Calculated properties

[r2SCAN] amorphous In-Ga-Zn-O (In:Ga:Zn = 5:1:6), O atom (bonded to 2 In and 2 Zn; 3.69 Å from the defect) at an O vacancy holding one H (charge -1; as H on metal; the missing O was bonded to 3 In and 1 Ga; nearest metals In at 2.2 Å, In at 2.6 Å, Ga at 2.7 Å, In at 2.8 Å and In at 3.3 Å) (remark: not checked against measurements; a learned potential made the glass; it may ionize in a larger cell; metals trap two of the electrons, and in HSE06 such forms are almost never as stable as charge +1; without the cell's charged background, about 0.2 eV higher per unit of positive charge; with the core hole its sign may differ): O 1s XPS binding energy shift (initial-state approximation) referenced to the mean of all O sites in the defect-free film = -0.07 eV, initial-state contribution to the O 1s binding energy shift, referenced to the same atom with no defect present = -0.10 eV
[r2SCAN] a-InGaZnO4 (cooling rate 3 K/ps), O atom (bonded to 1 In, 1 Ga and 1 Zn; 2.12 Å from the defect) at an O vacancy (charge +2; the missing O was bonded to 1 Ga and 2 Zn; nearest metals Zn at 2.1 Å, Ga at 2.1 Å, Zn at 2.9 Å, In at 2.9 Å and Ga at 3.1 Å) (remark: not checked against measurements; a learned potential made the glass; includes a lasting rearrangement of the glass; without the cell's charged background, about 0.2 eV higher per unit of positive charge; with the core hole its sign may differ): O 1s XPS binding energy shift (initial-state approximation) referenced to the mean of all O sites in the defect-free film = 0.28 eV, initial-state contribution to the O 1s binding energy shift, referenced to the same atom with no defect present = 0.30 eV
[r2SCAN] a-GaZnO (Ga:Zn = 5:1), O atom (bonded to 1 Ga and 2 Zn; 3.73 Å from the defect) at an O vacancy with one H 2.0 Å away (charge -1; as H on metal; the missing O was bonded to 3 Ga; the metals nearest to the vacant site are Ga at 1.2 Å, Ga at 1.5 Å, Ga at 2.9 Å, Ga at 3.3 Å and Ga at 3.5 Å) (remark: not checked against measurements; a learned potential made the glass; metals trap two of the electrons; includes a lasting rearrangement of the glass; without the cell's charged background, about 0.2 eV higher per unit of positive charge; with the core hole its sign may differ): O 1s XPS binding energy shift (initial-state approximation) referenced to the mean of all O sites in the defect-free film = -0.55 eV, initial-state contribution to the O 1s binding energy shift, referenced to the same atom with no defect present = 0.04 eV
[r2SCAN] amorphous In-Ga-Zn-O (In:Ga:Zn = 2:3:1), O atom (bonded to 3 Ga; 2.81 Å from the defect) at interstitial H (charge -1; as a hydroxyl; nearest metals Zn at 2.4 Å, Zn at 2.5 Å, In at 2.6 Å, Ga at 2.9 Å and Ga at 3.3 Å) (remark: not checked against measurements; a learned potential made the glass; metals trap two of the electrons, and in HSE06 such forms are almost never as stable as charge +1; includes a lasting rearrangement of the glass; without the cell's charged background, about 0.2 eV higher per unit of positive charge; with the core hole its sign may differ): O 1s XPS binding energy shift (initial-state approximation) referenced to the mean of all O sites in the defect-free film = 0.30 eV, initial-state contribution to the O 1s binding energy shift, referenced to the same atom with no defect present = 0.01 eV
[r2SCAN] amorphous In-Ga oxide (In:Ga = 1:5), O atom (bonded to 3 Ga; 3.96 Å from the defect) at an O vacancy holding one H (charge -1; as H on metal; the missing O was bonded to 1 In and 2 Ga; nearest metals Ga at 1.7 Å, In at 1.8 Å, Ga at 2.2 Å, Ga at 3.2 Å and Ga at 3.3 Å) (remark: not checked against measurements; a learned potential made the glass; metals trap two of the electrons, and in HSE06 such forms are almost never as stable as charge +1; without the cell's charged background, about 0.2 eV higher per unit of positive charge; with the core hole its sign may differ): O 1s XPS binding energy shift (initial-state approximation) referenced to the mean of all O sites in the defect-free film = -0.65 eV, initial-state contribution to the O 1s binding energy shift, referenced to the same atom with no defect present = -0.03 eV
[r2SCAN] amorphous In-Ga oxide (In:Ga = 1:2), O atom (bonded to 3 Ga; 2.86 Å from the defect) at an O vacancy holding two H (charge 0; as two H on metals; the missing O was bonded to 3 Ga; nearest metals Ga at 1.9 Å, Ga at 2.3 Å, Ga at 2.7 Å, Ga at 3.0 Å and Ga at 3.3 Å) (remark: not checked against measurements; a learned potential made the glass; includes a lasting rearrangement of the glass; with the core hole its sign may differ): O 1s XPS binding energy shift (initial-state approximation) referenced to the mean of all O sites in the defect-free film = 0.01 eV, initial-state contribution to the O 1s binding energy shift, referenced to the same atom with no defect present = -0.09 eV
[r2SCAN] amorphous In-Ga-Zn-O (In:Ga:Zn = 1:1:4), O atom (bonded to 1 In and 3 Zn; 3.47 Å from the defect) at an O vacancy (charge 0; the missing O was bonded to 3 Zn; nearest metals Zn at 1.6 Å, Zn at 1.7 Å, Zn at 2.1 Å, Zn at 3.0 Å and Zn at 3.0 Å) (remark: not checked against measurements; a learned potential made the glass; with the core hole its sign may differ): O 1s XPS binding energy shift (initial-state approximation) referenced to the mean of all O sites in the defect-free film = 0.18 eV, initial-state contribution to the O 1s binding energy shift, referenced to the same atom with no defect present = -0.10 eV
[r2SCAN] amorphous In-Ga-Zn-O (In:Ga:Zn = 1:4:1), O atom (bonded to 1 In and 2 Ga; 3.99 Å from the defect) at interstitial H (charge +1; as a hydroxyl; nearest metals Ga at 2.3 Å, Zn at 2.4 Å, Zn at 2.4 Å, Ga at 2.7 Å and Ga at 3.0 Å) (remark: not checked against measurements; a learned potential made the glass; without the cell's charged background, about 0.2 eV higher per unit of positive charge; with the core hole its sign may differ): O 1s XPS binding energy shift (initial-state approximation) referenced to the mean of all O sites in the defect-free film = -0.23 eV, initial-state contribution to the O 1s binding energy shift, referenced to the same atom with no defect present = 0.13 eV
[r2SCAN] amorphous In-Ga-Zn-O (In:Ga:Zn = 2:1:2), O atom (bonded to 1 In, 1 Ga and 2 Zn; to 1 Ga and 2 Zn without the defect; 2.96 Å from the defect) at an O vacancy with one H 2.2 Å away (charge -1; as H on metal; the missing O was bonded to 1 In and 3 Zn; the metals nearest to the vacant site are Zn at 1.5 Å, In at 1.9 Å, Zn at 2.4 Å, Zn at 2.5 Å and Zn at 3.7 Å) (remark: not checked against measurements; a learned potential made the glass; metals trap two of the electrons, and in HSE06 such forms are almost never as stable as charge +1; without the cell's charged background, about 0.2 eV higher per unit of positive charge; with the core hole its sign may differ): O 1s XPS binding energy shift (initial-state approximation) referenced to the mean of all O sites in the defect-free film = 0.43 eV, initial-state contribution to the O 1s binding energy shift, referenced to the same atom with no defect present = 0.07 eV
[r2SCAN] a-GaZnO (Ga:Zn = 1:1), O atom (bonded to 2 Ga and 2 Zn; 2.62 Å from the defect) at an O vacancy (charge +2; the missing O was bonded to 2 Ga and 1 Zn; nearest metals Ga at 1.6 Å, Ga at 2.0 Å, Zn at 2.0 Å, Zn at 3.0 Å and Zn at 3.4 Å) (remark: not checked against measurements; a learned potential made the glass; includes a lasting rearrangement of the glass; without the cell's charged background, about 0.2 eV higher per unit of positive charge; with the core hole its sign may differ): O 1s XPS binding energy shift (initial-state approximation) referenced to the mean of all O sites in the defect-free film = -0.10 eV, initial-state contribution to the O 1s binding energy shift, referenced to the same atom with no defect present = -0.31 eV
[r2SCAN] a-InZnO (In:Zn = 1:2), O atom (bonded to 2 In and 1 Zn; 3.07 Å from the defect) at interstitial H (charge -1; as H on metal; nearest metals In at 1.9 Å, Zn at 2.0 Å, In at 2.2 Å, In at 3.2 Å and In at 3.2 Å) (remark: not checked against measurements; a learned potential made the glass; usually not the lowest form at this charge; without the cell's charged background, about 0.2 eV higher per unit of positive charge; with the core hole its sign may differ): O 1s XPS binding energy shift (initial-state approximation) referenced to the mean of all O sites in the defect-free film = -0.51 eV, initial-state contribution to the O 1s binding energy shift, referenced to the same atom with no defect present = 0.01 eV
[r2SCAN] amorphous In-Zn oxide (In:Zn = 5:1), O atom (bonded to 4 In; 3.05 Å from the defect) at an O vacancy (charge 0; the missing O was bonded to 3 In; nearest metals In at 1.6 Å, In at 1.7 Å, In at 2.0 Å and In at 3.8 Å) (remark: not checked against measurements; a learned potential made the glass; with the core hole its sign may differ): O 1s XPS binding energy shift (initial-state approximation) referenced to the mean of all O sites in the defect-free film = 0.10 eV, initial-state contribution to the O 1s binding energy shift, referenced to the same atom with no defect present = 0.10 eV
[r2SCAN] amorphous In-Zn oxide (In:Zn = 2:1), O atom (bonded to 4 In; 3.95 Å from the defect) at an O vacancy holding one H (charge -1; as H on metal; the missing O was bonded to 2 In and 2 Zn; nearest metals Zn at 2.1 Å, Zn at 2.2 Å, In at 2.5 Å, In at 2.5 Å and In at 3.2 Å) (remark: not checked against measurements; a learned potential made the glass; the structure isn't a minimum in HSE06; it may ionize in a larger cell; metals trap two of the electrons, and in HSE06 such forms are almost never as stable as charge +1; includes a lasting rearrangement of the glass; without the cell's charged background, about 0.2 eV higher per unit of positive charge; with the core hole its sign may differ): O 1s XPS binding energy shift (initial-state approximation) referenced to the mean of all O sites in the defect-free film = -0.27 eV, initial-state contribution to the O 1s binding energy shift, referenced to the same atom with no defect present = -0.03 eV
[r2SCAN] amorphous In-Ga-Zn-O (In:Ga:Zn = 5:1:3), O atom (bonded to 3 In and 1 Zn; 3.27 Å from the defect) at interstitial H (charge -1; as a hydroxyl; nearest metals In at 2.3 Å, Zn at 2.5 Å, In at 2.5 Å, In at 2.7 Å and Zn at 3.0 Å) (remark: not checked against measurements; a learned potential made the glass; metals trap two of the electrons, and in HSE06 such forms are almost never as stable as charge +1; includes a lasting rearrangement of the glass; without the cell's charged background, about 0.2 eV higher per unit of positive charge; with the core hole its sign may differ): O 1s XPS binding energy shift (initial-state approximation) referenced to the mean of all O sites in the defect-free film = 0.75 eV, initial-state contribution to the O 1s binding energy shift, referenced to the same atom with no defect present = 0.11 eV
[r2SCAN] a-InZnO (In:Zn = 1:3), O atom (of a hydroxyl; neighbours Zn at 2.12 Å (which has 4 O), In at 2.21 Å (6 O), In at 2.27 Å (4 O); H at 0.969 Å; 0.97 Å from the defect) at an O vacancy holding two H (charge +2; as one H on metal and a hydroxyl; the missing O was bonded to 1 In and 3 Zn; nearest metals In at 1.9 Å, Zn at 2.2 Å, Zn at 2.2 Å, Zn at 2.3 Å and In at 3.3 Å) (remark: not checked against measurements; a learned potential made the glass; without the cell's charged background, about 0.2 eV higher per unit of positive charge; with the core hole its sign may differ): O 1s XPS binding energy shift (initial-state approximation) referenced to the mean of all O sites in the defect-free film = 1.31 eV, initial-state contribution to the O 1s binding energy shift, referenced to the same atom with no defect present = 2.11 eV
[r2SCAN] a-InZnO (In:Zn = 1:1), O atom (bonded to 3 In and 1 Zn; 2.14 Å from the defect) at an O vacancy with one H 3.4 Å away (charge -1; as H on metal; the missing O was bonded to 3 In and 1 Zn; the metals nearest to the vacant site are Zn at 1.6 Å, In at 1.9 Å, In at 1.9 Å, In at 2.8 Å and In at 3.4 Å) (remark: not checked against measurements; a learned potential made the glass; it may ionize in a larger cell; metals trap two of the electrons, and in HSE06 such forms are almost never as stable as charge +1; without the cell's charged background, about 0.2 eV higher per unit of positive charge; with the core hole its sign may differ): O 1s XPS binding energy shift (initial-state approximation) referenced to the mean of all O sites in the defect-free film = -0.09 eV, initial-state contribution to the O 1s binding energy shift, referenced to the same atom with no defect present = -0.25 eV
[r2SCAN] amorphous In-Ga-Zn-O (In:Ga:Zn = 1:2:1), O atom (bonded to 2 In and 1 Ga; 3.32 Å from the defect) at an O vacancy with one H 2.3 Å away (charge -1; as H on metal; the missing O was bonded to 1 In, 2 Ga and 1 Zn; the metals nearest to the vacant site are Ga at 1.6 Å, In at 1.7 Å, Ga at 2.5 Å, Zn at 2.6 Å and In at 3.7 Å) (remark: not checked against measurements; a learned potential made the glass; metals trap two of the electrons, and in HSE06 such forms are almost never as stable as charge +1; without the cell's charged background, about 0.2 eV higher per unit of positive charge; with the core hole its sign may differ): O 1s XPS binding energy shift (initial-state approximation) referenced to the mean of all O sites in the defect-free film = -0.35 eV, initial-state contribution to the O 1s binding energy shift, referenced to the same atom with no defect present = 0.02 eV
[r2SCAN] amorphous In-Ga oxide (In:Ga = 3:1), O atom (bonded to 3 In and 1 Ga; 2.97 Å from the defect) at interstitial H (charge -1; as a hydroxyl; nearest metals In at 2.4 Å, Ga at 2.6 Å, In at 2.6 Å, In at 2.7 Å and In at 2.8 Å) (remark: not checked against measurements; a learned potential made the glass; it may ionize in a larger cell; metals trap two of the electrons, and in HSE06 such forms are almost never as stable as charge +1; without the cell's charged background, about 0.2 eV higher per unit of positive charge; with the core hole its sign may differ): O 1s XPS binding energy shift (initial-state approximation) referenced to the mean of all O sites in the defect-free film = -0.17 eV, initial-state contribution to the O 1s binding energy shift, referenced to the same atom with no defect present = -0.53 eV
[r2SCAN] amorphous In-Ga-Zn-O (In:Ga:Zn = 3:1:2), O atom (bonded to 1 In, 1 Ga and 1 Zn; to 1 In, 1 Ga and 2 Zn without the defect; 3.16 Å from the defect) at interstitial H (charge -1; as H on metal; nearest metals Ga at 1.7 Å, In at 1.9 Å, In at 2.3 Å, Zn at 3.2 Å and Ga at 3.5 Å) (remark: not checked against measurements; a learned potential made the glass; usually not the lowest form at this charge; without the cell's charged background, about 0.2 eV higher per unit of positive charge; with the core hole its sign may differ): O 1s XPS binding energy shift (initial-state approximation) referenced to the mean of all O sites in the defect-free film = 0.14 eV, initial-state contribution to the O 1s binding energy shift, referenced to the same atom with no defect present = 0.00 eV
[r2SCAN] amorphous Ga2O3, O atom (neighbours Ga at 1.80 Å (which has 4 O), Ga at 1.83 Å (4 O); 2.9 Å from the defect) at an O vacancy holding two H (charge 0; as two H on metals; the missing O was bonded to 3 Ga; nearest metals Ga at 1.7 Å, Ga at 2.1 Å, Ga at 2.9 Å, Ga at 3.2 Å and Ga at 3.5 Å) (remark: not checked against measurements; a learned potential made the glass; with the core hole its sign may differ): O 1s XPS binding energy shift (initial-state approximation) referenced to the mean of all O sites in the defect-free film = -0.80 eV, initial-state contribution to the O 1s binding energy shift, referenced to the same atom with no defect present = -0.67 eV
[r2SCAN] amorphous In-Ga-Zn oxide (In:Ga:Zn = 2:1:3), O atom (bonded to 2 In and 2 Zn; 3.13 Å from the defect) at an O vacancy (charge 0; the missing O was bonded to 1 Ga and 3 Zn; nearest metals Ga at 1.6 Å, Zn at 1.7 Å, Zn at 1.9 Å, Zn at 2.4 Å and Zn at 3.4 Å) (remark: not checked against measurements; a learned potential made the glass; with the core hole its sign may differ): O 1s XPS binding energy shift (initial-state approximation) referenced to the mean of all O sites in the defect-free film = -0.25 eV, initial-state contribution to the O 1s binding energy shift, referenced to the same atom with no defect present = 0.00 eV
[r2SCAN] a-InGaO (In:Ga = 1:1), O atom (bonded to 1 In and 2 Ga; 2.60 Å from the defect) at an O vacancy with one H 2.1 Å away (charge -1; as H on metal; the missing O was bonded to 2 In and 1 Ga; the metals nearest to the vacant site are Ga at 1.6 Å, In at 2.0 Å, In at 2.2 Å, In at 3.7 Å and Ga at 3.7 Å) (remark: not checked against measurements; a learned potential made the glass; it may ionize in a larger cell; metals trap two of the electrons, and in HSE06 such forms are almost never as stable as charge +1; without the cell's charged background, about 0.2 eV higher per unit of positive charge; with the core hole its sign may differ): O 1s XPS binding energy shift (initial-state approximation) referenced to the mean of all O sites in the defect-free film = 0.05 eV, initial-state contribution to the O 1s binding energy shift, referenced to the same atom with no defect present = -0.14 eV
[r2SCAN] amorphous In-Ga-Zn-O (In:Ga:Zn = 1:3:2), O atom (bonded to 1 In, 1 Ga and 1 Zn; 3.19 Å from the defect) at an O vacancy holding one H (charge -1; as H on metal; the missing O was bonded to 2 In, 1 Ga and 1 Zn; nearest metals Ga at 2.1 Å, In at 2.2 Å, Zn at 2.2 Å, In at 2.4 Å and Zn at 3.2 Å) (remark: not checked against measurements; a learned potential made the glass; it may ionize in a larger cell; metals trap two of the electrons, and in HSE06 such forms are almost never as stable as charge +1; without the cell's charged background, about 0.2 eV higher per unit of positive charge; with the core hole its sign may differ): O 1s XPS binding energy shift (initial-state approximation) referenced to the mean of all O sites in the defect-free film = -0.52 eV, initial-state contribution to the O 1s binding energy shift, referenced to the same atom with no defect present = -0.18 eV
[r2SCAN] a-InGaO (In:Ga = 2:1), O atom (bonded to 3 In and 1 Ga; 3.29 Å from the defect) at an O vacancy (charge +2; the missing O was bonded to 3 In and 1 Ga; nearest metals In at 2.4 Å, Ga at 2.5 Å, In at 2.5 Å, In at 2.6 Å and Ga at 3.3 Å) (remark: not checked against measurements; a learned potential made the glass; includes a lasting rearrangement of the glass; without the cell's charged background, about 0.2 eV higher per unit of positive charge; with the core hole its sign may differ): O 1s XPS binding energy shift (initial-state approximation) referenced to the mean of all O sites in the defect-free film = 0.56 eV, initial-state contribution to the O 1s binding energy shift, referenced to the same atom with no defect present = 0.17 eV
[r2SCAN] amorphous In-Ga-Zn-O (In:Ga:Zn = 10:1:1), O atom (bonded to 3 In; 3.72 Å from the defect) at an O vacancy holding one H (charge -1; as H on metal; the missing O was bonded to 4 In; nearest metals In at 2.0 Å, In at 2.0 Å, In at 2.5 Å, In at 2.5 Å and Zn at 3.4 Å) (remark: not checked against measurements; a learned potential made the glass; it may ionize in a larger cell; metals trap two of the electrons, and in HSE06 such forms are almost never as stable as charge +1; without the cell's charged background, about 0.2 eV higher per unit of positive charge; with the core hole its sign may differ): O 1s XPS binding energy shift (initial-state approximation) referenced to the mean of all O sites in the defect-free film = -0.39 eV, initial-state contribution to the O 1s binding energy shift, referenced to the same atom with no defect present = -0.39 eV
[r2SCAN] In2O3 (amorphous), O atom (bonded to 3 In; 1.63 Å from the defect) at an O vacancy (charge +2; the missing O was bonded to 3 In; nearest metals In at 2.2 Å, In at 2.3 Å, In at 2.4 Å, In at 3.1 Å and In at 3.2 Å) (remark: not checked against measurements; a learned potential made the glass; without the cell's charged background, about 0.2 eV higher per unit of positive charge; with the core hole its sign may differ): O 1s XPS binding energy shift (initial-state approximation) referenced to the mean of all O sites in the defect-free film = -0.23 eV, initial-state contribution to the O 1s binding energy shift, referenced to the same atom with no defect present = 0.40 eV
[r2SCAN] a-GaZnO (Ga:Zn = 1:2), O atom (bonded to 2 Ga and 2 Zn; 2.80 Å from the defect) at an O vacancy (charge +2; the missing O was bonded to 1 Ga and 3 Zn; nearest metals Zn at 2.1 Å, Ga at 2.3 Å, Zn at 2.5 Å, Zn at 2.7 Å and Zn at 2.9 Å) (remark: not checked against measurements; a learned potential made the glass; includes a lasting rearrangement of the glass; without the cell's charged background, about 0.2 eV higher per unit of positive charge; with the core hole its sign may differ): O 1s XPS binding energy shift (initial-state approximation) referenced to the mean of all O sites in the defect-free film = 0.08 eV, initial-state contribution to the O 1s binding energy shift, referenced to the same atom with no defect present = 0.17 eV
[r2SCAN] amorphous In-Ga-Zn oxide (In:Ga:Zn = 1:3:6), O atom (bonded to 2 Ga and 1 Zn; 2.96 Å from the defect) at interstitial H (charge -1; as H on metal; nearest metals Zn at 1.6 Å, Zn at 1.8 Å, Zn at 2.6 Å, Ga at 2.9 Å and Ga at 3.4 Å) (remark: not checked against measurements; a learned potential made the glass; usually not the lowest form at this charge; includes a lasting rearrangement of the glass; without the cell's charged background, about 0.2 eV higher per unit of positive charge; with the core hole its sign may differ): O 1s XPS binding energy shift (initial-state approximation) referenced to the mean of all O sites in the defect-free film = 0.45 eV, initial-state contribution to the O 1s binding energy shift, referenced to the same atom with no defect present = -0.10 eV
[r2SCAN] a-GaZnO (Ga:Zn = 2:1), O atom (neighbours Ga at 1.91 Å (which has 4 O), Ga at 1.97 Å (4 O), Ga at 2.09 Å (5 O), Zn at 2.25 Å (4 O); 2.0 Å from the defect) at an O vacancy (charge +2; the missing O was bonded to 2 Ga and 1 Zn; nearest metals Zn at 1.9 Å, Ga at 1.9 Å, Ga at 3.0 Å, Zn at 3.3 Å and Ga at 3.5 Å) (remark: not checked against measurements; a learned potential made the glass; without the cell's charged background, about 0.2 eV higher per unit of positive charge; with the core hole its sign may differ): O 1s XPS binding energy shift (initial-state approximation) referenced to the mean of all O sites in the defect-free film = 1.30 eV, initial-state contribution to the O 1s binding energy shift, referenced to the same atom with no defect present = 1.39 eV
[r2SCAN] amorphous In-Ga-Zn-O (In:Ga:Zn = 3:2:1), O atom (bonded to 1 In, 1 Ga and 1 Zn; to 2 In and 2 Zn without the defect; 3.18 Å from the defect) at an O vacancy (charge +2; the missing O was bonded to 1 In and 2 Ga; nearest metals In at 1.9 Å, Ga at 2.2 Å, Ga at 2.7 Å, Ga at 3.4 Å and Ga at 3.5 Å) (remark: not checked against measurements; a learned potential made the glass; includes a lasting rearrangement of the glass; without the cell's charged background, about 0.2 eV higher per unit of positive charge; with the core hole its sign may differ): O 1s XPS binding energy shift (initial-state approximation) referenced to the mean of all O sites in the defect-free film = -0.36 eV, initial-state contribution to the O 1s binding energy shift, referenced to the same atom with no defect present = -0.36 eV
[r2SCAN] amorphous In-Ga-Zn-O (In:Ga:Zn = 2:1:1), O vacancy holding two H (charge +2) (remark: not checked against measurements; a learned potential made the glass; without the cell's charged background, about 0.2 eV higher per unit of positive charge; with the core hole its sign may differ; some sites include a lasting rearrangement of the glass): site-averaged initial-state chemical shift of the O 1s binding energy (mean for O up to 4 Å from the defect, OH groups excluded, relative to their own defect-free values, 8 defect sites) = 0.17 eV, ΔBE(O 1s) (initial state, with defect minus without for the same atoms, mean over non-OH O at r ≤ 4 Å from the defect, min over 8 sites) = 0.06 eV, initial-state O 1s binding energy shift (averaged over non-hydroxyl O within 4 Å of the defect, relative to the same atoms in the defect-free structure, maximum of 8 sites) = 0.27 eV
[r2SCAN] a-GaZnO (Ga:Zn = 1:5), O atom (bonded to 1 Ga and 2 Zn; to 1 Ga and 3 Zn without the defect; 2.52 Å from the defect) at an O vacancy holding two H (charge 0; as two H on metals; the missing O was bonded to 1 Ga and 3 Zn; nearest metals Zn at 1.6 Å, Ga at 2.0 Å, Zn at 2.2 Å, Zn at 2.3 Å and Ga at 3.3 Å) (remark: not checked against measurements; a learned potential made the glass; with the core hole its sign may differ): O 1s XPS binding energy shift (initial-state approximation) referenced to the mean of all O sites in the defect-free film = -0.13 eV, initial-state contribution to the O 1s binding energy shift, referenced to the same atom with no defect present = -0.31 eV